First-principles data

Formula & Space group & Case & Functional & Result \\
\hline
cubic MgTiAuPt & F-43m & - & GGA-PBEsol & softest optical mode frequency at q = 0 (negative if unstable) 57.94 cm^-1 \\
tetragonal Y2Ga & I4/mcm & - & r²SCAN & formation energy per atom -0.47 eV/atom \\
hexagonal Ca3Mg & P-6m2 & - & GGA-PBEsol & atomic volume 36.4 Å³ per atom \\
trigonal W2Se3Te & P3m1 & (0001) biaxial strain, ε = -1.5% & r2SCAN+rVV10 & unit cell dimension a 3.306 Å; c 13.51 Å; mass density 9.507 g/cm3; mean nearest-neighbour distance 2.557 Å; d_min(Te–first shell) 2.698 Å; longest center-to-vertex distance in the Te coordination polyhedron 2.698 Å \\